Computed values

At the HSE06-D3//r²SCAN+rVV10 level, SiMe3(NHSiMe3) adsorbed on bare GaN(10-10) (undissociated, 0.55 molecules/nm²) (remark: not checked against measurements; at best metastable, as a reacted form is lower in r2SCAN+rVV10) shows an adsorption energy, defined as E(adsorbate/surface) − E(surface) − E(free adsorbate) of -1.91 eV. According to DD-PBE0 on HSE06 geometries, Ca on Ga's site next to Li on Ga's site in beta-Ga2O3 (C2/m) (charge 0, spin 1/2, on the Ga site with 4 O at a mean 1.84 Å and the Ga site with 6 O at a mean 2.00 Å, about C1 symmetry, nucleus: Ga with 5 O at 1.87 to 2.04 Å, 3.95 Å from the atom with the most spin) has a ⁶⁹Ga quadrupolar coupling constant C_Q of 28.5 MHz and a Voronoi spin population of the atom of 0.001 electrons. According to transition-state theory with Eckart tunneling on r²SCAN-D4//ωB97X-D3(BJ), the gas-phase ligand exchange TiH(N(CH3)2)2Cl + SiH4 → TiH2(N(CH3)2)2 + SiH3Cl (remark: not checked against measurements; a lower saddle may exist; one step's saddle wasn't found in DFT) has a log₁₀[k_∞(100 °C)/(cm³ molec⁻¹ s⁻¹)] of -30.3, a log₁₀[k_∞(200 °C)/(cm³ molec⁻¹ s⁻¹)] of -26.8, a log₁₀[k_∞(300 °C)/(cm³ molec⁻¹ s⁻¹)] of -24.6 and a log₁₀[k_∞(400 °C)/(cm³ molec⁻¹ s⁻¹)] of -23.0. According to r²SCAN ΔSCF on r²SCAN+rVV10 geometries, an N atom (in C2H6NSi; bonded to 2 C and Si) of reacted SiH3(NMe2) (split into C2H6NSi (on Mo) and 3 × H (on Mo)) on clean Mo(110) surface (adsorbed at an areal density of 0.89/nm²) (remark: not checked against measurements; other products may be lower) has a core-level N 1s binding-energy shift (relative to N bonded to 2 C and Si in gaseous SiH3(NMe2), after adding the adsorbate-free surface's work function) of -1.37 eV, an initial-state part of the N 1s shift (relative to N bonded to 2 C and Si in gaseous SiH3(NMe2), after adding the adsorbate-free surface's work function) of 1.16 eV and a final-state (screening) part of the N 1s shift (relative to N bonded to 2 C and Si in gaseous SiH3(NMe2), after adding the adsorbate-free surface's work function) of -2.53 eV.